Simulation summary

r2SCAN meta-GGA predicts that a Zn atom (bonded to 4 O; 2.63 Å from the defect) at an O vacancy holding one H (charge +1; as H on metal; the missing O was bonded to 1 In, 1 Ga and 2 Zn; nearest metals Ga at 1.9 Å, Zn at 2.0 Å, In at 2.1 Å, Zn at 2.6 Å and Ga at 3.5 Å) in amorphous InGaZnO4 (cooled at 270 K/ps) (remark: not checked against measurements; a learned potential made the glass; without the cell's charged background, about 0.2 eV higher per unit of positive charge; with the core hole its sign may differ) has a ΔEB(Zn 1s, initial state) with respect to the pristine-film Zn average of 0.14 eV and an initial-state Zn 1s core-level binding energy shift relative to the same atom in the defect-free structure of 0.26 eV.
r2SCAN on r2SCAN+rVV10 geometries gives a C atom (in C2F3O2; bonded to 3 F and C) of reacted CF3COOH (split into C2F3O2 (on Si) and H (on N)) on amorphous Si3N4 with 4.3 NH2 and 4.3 NH per nm² (coverage 0.86 per nm²) (remark: one small patch, and a learned potential made the glass; the surface is metastable, as it has a lower form; other products may be lower) an initial-state Bader charge of C (no core hole) of 1.89 e.
HSE06 hybrid DFT gives Zn on Si's site next to interstitial Cu in diamond cubic Si (Fd-3m) (charge 0, spin 1/2, about Cs symmetry, nucleus: Si with 4 Si at 2.36 to 2.37 Å, 2.36 Å from the atom with the most spin, mean of 2 alike) (remark: the isotropic part lacks core polarization) a ²⁹Si isotropic hf coupling (Axx + Ayy + Azz)/3 of -6.37 MHz and an anisotropic part b of the silicon-29 hyperfine interaction (where A∥ = a + 2b) of -4.20 MHz.
r2SCAN meta-GGA predicts that 1/6[-1-12](111) slip in cubic niobium(IV) carbide (NbC) (Fm-3m, no. 225) has a magnitude of the slip vector of 1.830 Å.
rev-vdW-DF2 gives cyclic CH2CH2CHCHCH adsorbed on the Rh(111) surface a nearest surface Rh distance from adsorbate C of 2.12 Å and a length of the longest C-C bond within the adsorbed species of 1.55 Å.
transition-state theory with Eckart tunneling on PW6B95-D3(BJ)//ωB97X-D3(BJ) predicts that the gas-phase reaction SiCl(CH3)3 + SiH3NHSiH3 → Si(CH3)3(N(SiH3)2) + HCl (second reactant: a molecular model of an imide bridge; surface modeled: silicon nitride) (remark: not checked against measurements) has a log₁₀ of the second-order rate constant (cm³ molecule⁻¹ s⁻¹) in the infinite-pressure limit at 100 °C of -33.1, a log₁₀ of the second-order rate constant (cm³ molecule⁻¹ s⁻¹) in the infinite-pressure limit at 200 °C of -29.4, a log₁₀ of the second-order rate constant (cm³ molecule⁻¹ s⁻¹) in the infinite-pressure limit at 300 °C of -27.0 and a log₁₀ of the second-order rate constant (cm³ molecule⁻¹ s⁻¹) in the infinite-pressure limit at 400 °C of -25.3.
r2SCAN+rVV10 gives a single Ir adatom on α-cristobalite SiO2(101) with 4.9 single silanols per nm² (unreacted with the surface) (remark: this method missed its lab check; may include a change of the surface itself; rests on an intact structure that is metastable against reacting with the surface) a binding energy relative to the free atom (positive = bound) of 1.31 eV.
RPBE gives a single Cu adatom on Ta(110) with Cu in a quarter of its top layer (remark: the same calculation in r2SCAN+rVV10 missed its lab check on metal adatoms; the added element's arrangement is assumed) an energy of adsorption from the free atom (negative for stable adsorption) of -3.041 eV.
r2SCAN meta-GGA gives Al_i in hexagonal titanium silicocarbide (Ti3SiC2) (P63/mmc, no. 194) (remark: not checked against measurements; a lower, disordered structure isn't counted; it pushes an atom of Si off its site) a dissolution energy of Al, referenced to bulk Al of 1.43 eV.
RPBE//rev-vdW-DF2 predicts that the reaction Ru(PhEt)(chd)* + O* → Ru(PhEt)* + cyclo[CH(O)CH2CH2CHCHCH]* on Ru(0001) precovered with 7.5 O per nm² (1.59 nm² cell, PhEt: ethylbenzene, chd: 1,3-cyclohexadiene) (remark: only an estimate, as no saddle converged) has an Ea relative to separately adsorbed reactants of 1.56 eV.
harmonic transition-state theory on optB88-vdW//rev-vdW-DF2 gives the elementary step CH2CH2CCCHCHC* + O* → CHCH2CCCHCHC* + OH* on Ir(211) (remark: the same calculation in rev-vdW-DF2 missed its lab check on barriers) a base-10 logarithm of the per-site forward rate constant in s⁻¹ at 200 °C and unit coverages of -1.2, a base-10 logarithm of the per-site forward rate constant in s⁻¹ at 300 °C and unit coverages of 1.3, a base-10 logarithm of the per-site forward rate constant in s⁻¹ at 400 °C and unit coverages of 3.1 and a log10(k_rev/s⁻¹) at 300 °C, per site at unit coverages of 1.5.
rev-vdW-DF2 gives the surface step SiH2OC(CH3)(CHC(CH3)(O))* → SiHOC(CH3)(CHC(CH3)(O))* + H* on the Ni(111) surface a dTS(Si-H), breaking bond of 1.97 Å, a transition-state imaginary-mode wavenumber with immobile slab atoms, sign dropped of 369 cm-1, a net QTAIM charge on the adsorbate in the transition state of -0.26 e and a ΔZPE‡ (forward) of -0.04 eV.
HSE06 hybrid DFT gives the (V_C + V_C) complex in 4H-silicon carbide (on the hexagonal site of C and the quasi-cubic site of C, net spin 0 μB at charge +2 and 1 μB at charge +1) a ΔQ (+2/+1) of 1.51 amu^½ Å and a maximum ionic displacement between the +2 and +1 charge states of 0.18 Å.
HISS predicts that C_i in monoclinic gallia (net spin 1 μB at charge +1 and 0 μB at charge 0, in a metastable form at charge +1) (remark: one charge is never the lowest (negative U); this method missed its lab check) has a (+/0) donor level above the valence band of 3.42 eV and a (+/0) donor level below the conduction band of 1.97 eV.
optB86b-vdW on r2SCAN geometries predicts that copper diffusion by exchange with a vacancy in hexagonal molybdenum monocarbide (MoC) (P-6m2, no. 187) (on Mo's site, paired with a vacancy of Mo) (remark: not checked against measurements) has a solute–vacancy binding enthalpy at 0 K (positive when the pair is bound) of 0.50 eV.
RPBE//rev-vdW-DF2 predicts that the dissociation step *Mo(CO)5 → *Mo(CO)4 + *CO on the (111) facet of Mo (remark: this method puts whole depositions too far uphill) has a ΔEr (each adsorbed species calculated separately) of -1.14 eV.
r2SCAN+rVV10 predicts that atomic N adsorbed on bare θ-TaN(0001), ending in Ta (coverage 1.12 per nm²) (remark: this method missed its lab check; the surface is metastable, as it has a lower form) has a binding energy to the surface (negative if bound) of -7.79 eV and an adsorption energy referenced to half a gas-phase N2 molecule of -3.00 eV.
binary-encounter-Bethe (BEB) theory on Hartree-Fock orbitals with an ωB97M-V threshold predicts that gaseous RuH(CO) (name: carbonylhydridoruthenium) (remark: not checked against measurements; Hartree-Fock's electronic state may differ from DFT's) has a total ionization cross section at an incident electron energy of 70 eV of 9.23 Å², a total ionization cross section at an incident electron energy of 100 eV of 9.12 Å², a total ionization cross section at an incident electron energy of 200 eV of 7.51 Å², a total ionization cross section at an incident electron energy of 500 eV of 4.57 Å² and a total ionization cross section at an incident electron energy of 1000 eV of 2.81 Å².
ωB97X-D3(BJ) predicts that gaseous CrBr4⁺ (doublet, cation of: chromium tetrabromide) (remark: a ground state's spin is unsure) has a central atom–ligand distance d(Cr–Br) of 2.167 Å, a smallest ∠(Br–Cr–Br) of 109 degrees and a largest Br–Cr–Br bond angle of 110 degrees.
ωB97M-V//ωB97X-D3(BJ) predicts that gaseous TeCl3 (name: tellurium trichloride) has a weight of Te-centered 5p orbitals in the relaxed anion's excess-electron orbital of 74 %, a weight of Cl-centered 3p orbitals in the relaxed anion's excess-electron orbital of 25 % and a r_rms (added-electron orbital, anion at its optimized geometry) of 1.9 Å.
r2SCAN meta-GGA predicts that O-deficient, Mn-doped monoclinic HfO2 (P21/c), 9.38% of cation sites holding Mn and 4.69% of O sites empty for charge neutrality (stress-free, one quasi-random Hf29Mn3O61 cell) (remark: not checked against measurements) has a mean electronic dielectric constant of 4.48.
RPBE//rev-vdW-DF2 gives atomic F adsorbed on Al-terminated Al3Ti(110) (remark: the same calculation in rev-vdW-DF2 missed its lab check on binding energies) a ΔG of adsorption at 200 °C and a pressure of 10 Pa, harmonic adsorbate model of -3.91 eV, a ΔG of adsorption at 300 °C and a pressure of 10 Pa, harmonic adsorbate model of -3.70 eV and a ΔG of adsorption at 400 °C and a pressure of 10 Pa, harmonic adsorbate model of -3.49 eV.
DFT (PBEsol) predicts that Pca2₁ Hf0.5Zr0.5O2 with 6.25% Lu on cation sites, compensated by vacancies on 1.56% of O sites ((111) film at 0% biaxial strain, one quasi-random Hf15Zr15Lu2O63 cell, single domain, axis 1 the long one and 3 along the polarization as counted from fluorite) (remark: not checked against measurements) has a 33 component of the piezoelectric stress tensor e of -1.19 C/m², a 31 component of the piezoelectric stress tensor e of -1.20 C/m², a 32 component of the piezoelectric stress tensor e of -1.40 C/m², a 15 component of the piezoelectric stress tensor e of -0.17 C/m² and a 24 component of the piezoelectric stress tensor e of 0.71 C/m².
rev-vdW-DF2//r2SCAN+rVV10 gives the reaction [S]* + Si2Cl6 → Cl* + [S]Si(SiCl3)Cl2* at a full inhibitor layer of butanethiol (bound by BuSH → C4H9* + S* + ½ H2; 2.7 per nm²) on bare (110) face of tungsten (1.48 nm² cell) (remark: not checked against measurements; an unconfirmed saddle) an ETS relative to the separated reactants of 0.33 eV and an activation energy Ea referenced to the adsorbed state of 0.94 eV.